Simulation summary

tetragonal Ba3In2O6 (I4/mmm) / the Bethe-Salpeter equation (on r2SCAN's bands) / lowest singlet exciton binding energy from the Bethe–Salpeter equation: 0.319 eV / singlet–triplet exchange splitting of the lowest exciton: 27.2 meV / lowest bright exciton oscillator strength for optimally polarised light: 1.2 per nm³ / total oscillator strength density of the lowest-lying bright exciton: 0.80 per nm³ / splitting between the lowest singlet and the first non-dark singlet: 0.000 meV / E(first bright exciton) − E(S_1): 0.000 meV
monoclinic Hg5S4O14 (C2) / the Bethe-Salpeter equation (on r2SCAN's bands) / lowest singlet exciton binding energy from the Bethe–Salpeter equation: 0.542 eV / singlet–triplet exchange splitting of the lowest exciton: 417.0 meV / lowest bright exciton oscillator strength for optimally polarised light: 7.0 per nm³ / total oscillator strength density of the lowest-lying bright exciton: 2.32 per nm³ / splitting between the lowest singlet and the first non-dark singlet: 0.000 meV / E(first bright exciton) − E(S_1): 0.000 meV
hexagonal Li3O(NO3) (P63/mmc) / the Bethe-Salpeter equation (on r2SCAN's bands) / lowest singlet exciton binding energy from the Bethe–Salpeter equation: 0.938 eV / E(first bright exciton) − E(S_1): 489 meV / splitting between the lowest singlet and the first non-dark singlet: 489 meV / total oscillator strength density of the lowest-lying bright exciton: 0.12 per nm³ / lowest bright exciton oscillator strength for optimally polarised light: 0.2 per nm³ / singlet–triplet exchange splitting of the lowest exciton: 26.9 meV
rhombohedral Li4RuH6 (R-3c) / the Bethe-Salpeter equation (on r2SCAN's bands) / lowest singlet exciton binding energy from the Bethe–Salpeter equation: 0.839 eV / splitting between the lowest singlet and the first non-dark singlet: 622 meV / singlet–triplet exchange splitting of the lowest exciton: 256.3 meV
orthorhombic SiO(SO3) (Pna21), gap: G0W0 / the Bethe-Salpeter equation (on r2SCAN's bands) / lowest singlet exciton binding energy from the Bethe–Salpeter equation: 2.817 eV / E(first bright exciton) − E(S_1): 0.000 meV / splitting between the lowest singlet and the first non-dark singlet: 0.000 meV / total oscillator strength density of the lowest-lying bright exciton: 1.38 per nm³ / lowest bright exciton oscillator strength for optimally polarised light: 4.1 per nm³ / singlet–triplet exchange splitting of the lowest exciton: 1162.8 meV
karrooite (MgTi2O5) / the Bethe-Salpeter equation (on r2SCAN's bands) / lowest singlet exciton binding energy from the Bethe–Salpeter equation: 0.710 eV / E(first bright exciton) − E(S_1): 186 meV / splitting between the lowest singlet and the first non-dark singlet: 186 meV / total oscillator strength density of the lowest-lying bright exciton: 2.29 per nm³ / lowest bright exciton oscillator strength for optimally polarised light: 6.9 per nm³ / singlet–triplet exchange splitting of the lowest exciton: 36.2 meV
orthorhombic Na3Au2InO4 (I222), gap: G0W0 / the Bethe-Salpeter equation (on r2SCAN's bands) / lowest singlet exciton binding energy from the Bethe–Salpeter equation: 0.403 eV / splitting between the lowest singlet and the first non-dark singlet: 0.000 meV / singlet–triplet exchange splitting of the lowest exciton: 146.0 meV
triclinic (C2H6)(CH4)(HCl)2(PClF2) (P1), gap: G0W0 / the Bethe-Salpeter equation (on r2SCAN's bands) / lowest singlet exciton binding energy from the Bethe–Salpeter equation: 2.855 eV / E(first bright exciton) − E(S_1): 0.000 meV / splitting between the lowest singlet and the first non-dark singlet: 0.000 meV / total oscillator strength density of the lowest-lying bright exciton: 0.54 per nm³ / lowest bright exciton oscillator strength for optimally polarised light: 1.6 per nm³ / singlet–triplet exchange splitting of the lowest exciton: 2011.1 meV
Rb16Th8Se25 (P1) / the Bethe-Salpeter equation (on r2SCAN's bands) / lowest singlet exciton binding energy from the Bethe–Salpeter equation: 0.979 eV / splitting between the lowest singlet and the first non-dark singlet: 0.000 meV / singlet–triplet exchange splitting of the lowest exciton: 382.4 meV
orthorhombic Li2CdBr4 (Cmmm) / the Bethe-Salpeter equation (on r2SCAN's bands) / lowest singlet exciton binding energy from the Bethe–Salpeter equation: 0.607 eV / E(first bright exciton) − E(S_1): 371 meV / splitting between the lowest singlet and the first non-dark singlet: 371 meV / total oscillator strength density of the lowest-lying bright exciton: 0.73 per nm³ / lowest bright exciton oscillator strength for optimally polarised light: 2.2 per nm³ / singlet–triplet exchange splitting of the lowest exciton: 276.9 meV
cubic TeSe2O6 (Pa-3), gap: G0W0 / the Bethe-Salpeter equation (on r2SCAN's bands) / lowest singlet exciton binding energy from the Bethe–Salpeter equation: 0.380 eV / E(first bright exciton) − E(S_1): 0.000 meV / splitting between the lowest singlet and the first non-dark singlet: 0.000 meV / total oscillator strength density of the lowest-lying bright exciton: 2.14 per nm³ / lowest bright exciton oscillator strength for optimally polarised light: 2.1 per nm³
triclinic Y4CoGa3W4O24 (P1) / the Bethe-Salpeter equation (on r2SCAN's bands) / lowest singlet exciton binding energy from the Bethe–Salpeter equation: 1.617 eV / splitting between the lowest singlet and the first non-dark singlet: 1452 meV / singlet–triplet exchange splitting of the lowest exciton: 632.4 meV
cubic Rb2Pt (Pn-3m) / the Bethe-Salpeter equation (on r2SCAN's bands) / lowest singlet exciton binding energy from the Bethe–Salpeter equation: 0.619 eV / singlet–triplet exchange splitting of the lowest exciton: 370.4 meV / lowest bright exciton oscillator strength for optimally polarised light: 1.0 per nm³ / total oscillator strength density of the lowest-lying bright exciton: 1.03 per nm³ / splitting between the lowest singlet and the first non-dark singlet: 0.000 meV / E(first bright exciton) − E(S_1): 0.000 meV
CoHf3Ti3TaO16 (P1) / the Bethe-Salpeter equation (on r2SCAN's bands) / lowest singlet exciton binding energy from the Bethe–Salpeter equation: 1.517 eV / singlet–triplet exchange splitting of the lowest exciton: 684.3 meV
orthorhombic ZnSe2O5 (Pbcn) / the Bethe-Salpeter equation (on r2SCAN's bands) / lowest singlet exciton binding energy from the Bethe–Salpeter equation: 0.734 eV / E(first bright exciton) − E(S_1): 97 meV / splitting between the lowest singlet and the first non-dark singlet: 97 meV / total oscillator strength density of the lowest-lying bright exciton: 1.59 per nm³ / lowest bright exciton oscillator strength for optimally polarised light: 4.8 per nm³ / singlet–triplet exchange splitting of the lowest exciton: 351.6 meV
monoclinic K2MoO2F4 (Cm), gap: G0W0 / the Bethe-Salpeter equation (on r2SCAN's bands) / lowest singlet exciton binding energy from the Bethe–Salpeter equation: 3.610 eV / splitting between the lowest singlet and the first non-dark singlet: 973 meV / singlet–triplet exchange splitting of the lowest exciton: 218.4 meV